Calculated properties

## orthorhombic WMo2 (Fmmm, No. 69), (100)-oriented surface, 7.8 Å thick
DFT-PBE results
DOS within ~0.2 eV of E_F: 1.146 states/eV per atom

## B11 ZrAg (P4/nmm, No. 129)
DFT (r2SCAN) results
DOS within ~0.2 eV of E_F: 0.539 states/eV per atom
mean magnitude of the group velocity on the Fermi surface: 5.048 10⁵ m/s

## TiNbRu2 (P4/mmm), (110) surface, 6.5 Å film
DFT-PBE results
DOS within ~0.2 eV of E_F: 0.767 states/eV per atom

## L12 PdCu3 (Pm-3m), (111) surface, 10.6 Å film
DFT-PBE results
remark: doubtful
DOS within ~0.2 eV of E_F: 0.298 states/eV per atom

## Hf3TiNb2N6 (C2/m), (100) surface, 6.7 Å film
DFT-PBE results
DOS within ~0.2 eV of E_F: 0.418 states/eV per atom

## rhombohedral NiFe (R-3m, No. 166), (11-20)-oriented surface, 6.2 Å thick
DFT-PBEsol results
DOS within ~0.2 eV of E_F: 1.038 states/eV per atom
spin polarization near E_F: -67.67 %
maximum local spin moment: 2.915 μB

## fluorite-type cobalt disilicide, (111)-oriented surface, 15.5 Å thick
DFT-PBE results
DOS within ~0.2 eV of E_F: 0.466 states/eV per atom

## TaTiSi2 (R-3m), (11-20) surface, 7.1 Å film
DFT-PBEsol results
DOS within ~0.2 eV of E_F: 0.754 states/eV per atom

## trigonal MoSiC2 (P3m1, No. 156), (11-20)-oriented surface, 4.6 Å thick
r²SCAN+rVV10 results
DOS within ~0.2 eV of E_F: 0.441 states/eV per atom

## Fe4Ni3 (C2/m), (110) surface, 11.8 Å film
DFT-PBE results
DOS within ~0.2 eV of E_F: 1.009 states/eV per atom
spin polarization near E_F: -59.95 %
maximum local spin moment: 2.738 μB

## rutile VO2 (P42/mnm), (001) surface, 7.0 Å film
revPBE results
DOS within ~0.2 eV of E_F: 0.425 states/eV per atom
spin polarization near E_F: 97.70 %
maximum local spin moment: 0.971 μB

## tetragonal WMoN (I-4m2, No. 119), (100)-oriented surface, 6.3 Å thick
DFT (r2SCAN) results
DOS within ~0.2 eV of E_F: 0.506 states/eV per atom